Calculated properties

crystal, system, theory, remark, "removal energy (at the easiest site found, with any ligands taken from the surface) [eV]"
"Si(100)-(2×1), with one H on each dimer atom, after replacing 3.4 H per nm² by Cl", "removal of one surface atom as SiCl2(g), 1.18 nm² cell", r2SCAN+rVV10, not checked against measurements; an upper bound, 5.72